First-principles data

Calculations on trigonal VWSi2C4 (P3m1) with PET-OMAD-S (machine-learned potential) yield a shear modulus (Hill average) of 75.95 GPa, a Young's modulus (Hill average) of 204.2 GPa, an elastic constant C11 of 345.8 GPa, an elastic constant C12 of 133.7 GPa, an elastic constant C13 of 151.6 GPa and an elastic constant C33 of 418.4 GPa.
With SG4, we obtain for Sn4SSe2Te (P4/mmm) (on the lattice of Pb4SSe2Te) a shear modulus (Hill average) of 13.15 GPa, a Young's modulus (Hill average) of 35.36 GPa, an elastic constant C11 of 70.16 GPa, an elastic constant C12 of 39.74 GPa, an elastic constant C13 of 5.75 GPa and an elastic constant C33 of 98.02 GPa.
Calculations on rhombohedral Fe6IrSi (R-3m) with DFT-PBEsol yield a shear modulus (Hill average) of 77.12 GPa, a Young's modulus (Hill average) of 206.2 GPa, an elastic constant C11 of 346.1 GPa, an elastic constant C12 of 139.0 GPa, an elastic constant C13 of 127.8 GPa and an elastic constant C33 of 421.6 GPa.
With MACE-MPA-0 (machine-learned potential), we obtain for monoclinic BaSi4O9 (C2) a shear modulus (Hill average) of 62.94 GPa, a Young's modulus (Hill average) of 164.6 GPa, a Poisson's ratio (Hill average) of 0.307, a longitudinal speed of sound in a polycrystal of 7.549 km/s, a transverse speed of sound in a polycrystal of 3.981 km/s and an elastic Debye temperature of 582.8 K.
With MACE-MPA-0 (machine-learned potential), we obtain for rhombohedral Ru3Rh2Co2 (R-3m) a shear modulus (Hill average) of 143.7 GPa, a Young's modulus (Hill average) of 363.3 GPa, an elastic constant C11 of 503.7 GPa, an elastic constant C12 of 172.8 GPa, an elastic constant C13 of 127.8 GPa and an elastic constant C33 of 452.4 GPa.
With SevenNet-l3i5 (machine-learned potential), we obtain for Ge2OF2 (P42/nmc) (remark: doubtful: it relaxed to a cell whose proportions differ from the given one's by over 8%) a shear modulus (Hill average) of 9.37 GPa, a Young's modulus (Hill average) of 23.87 GPa, an elastic constant C11 of 47.61 GPa, an elastic constant C12 of 11.52 GPa, an elastic constant C13 of 5.68 GPa and an elastic constant C33 of 25.84 GPa.
Calculations on orthorhombic AuCo2Sn2 (Pmma) with MACE-MPA-0 (machine-learned potential) yield a shear modulus (Hill average) of 48.70 GPa, a Young's modulus (Hill average) of 129.2 GPa, a Poisson's ratio (Hill average) of 0.327, a longitudinal speed of sound in a polycrystal of 4.152 km/s, a transverse speed of sound in a polycrystal of 2.108 km/s and an elastic Debye temperature of 275.0 K.
With PET-OMat-S (machine-learned potential), we obtain for orthorhombic TaRh5 (Cmmm) a shear modulus (Hill average) of 126.7 GPa, a Young's modulus (Hill average) of 323.6 GPa, a Poisson's ratio (Hill average) of 0.277, a longitudinal speed of sound in a polycrystal of 5.578 km/s, a transverse speed of sound in a polycrystal of 3.099 km/s and an elastic Debye temperature of 420.6 K.
With SevenNet-l3i5 (machine-learned potential), we obtain for V2MoC2 (Cmc21) a shear modulus (Hill average) of 50.34 GPa, a Young's modulus (Hill average) of 141.7 GPa, a Poisson's ratio (Hill average) of 0.407, a longitudinal speed of sound in a polycrystal of 6.703 km/s, a transverse speed of sound in a polycrystal of 2.654 km/s and an elastic Debye temperature of 411.4 K.
With SevenNet-l3i5+D3(BJ) (machine-learned potential), we obtain for MgTe2O5 (C2/c) a shear modulus (Hill average) of 34.88 GPa, a Young's modulus (Hill average) of 87.80 GPa, a Poisson's ratio (Hill average) of 0.259, a longitudinal speed of sound in a polycrystal of 4.494 km/s, a transverse speed of sound in a polycrystal of 2.565 km/s and an elastic Debye temperature of 351.5 K.
With SevenNet-l3i5 (machine-learned potential), we obtain for trigonal Rb2Sn2SbBi (P3m1) a shear modulus (Hill average) of 5.61 GPa, a Young's modulus (Hill average) of 14.49 GPa, an elastic constant C11 of 18.38 GPa, an elastic constant C12 of 7.59 GPa, an elastic constant C13 of 7.91 GPa and an elastic constant C33 of 21.41 GPa.
Calculations on GeGaBiSe (P3m1) with r2SCAN+D3(BJ) yield a shear modulus (Hill average) of 17.91 GPa, a Young's modulus (Hill average) of 45.16 GPa, an elastic constant C11 of 85.27 GPa, an elastic constant C12 of 23.30 GPa and an elastic constant C13 of 18.30 GPa.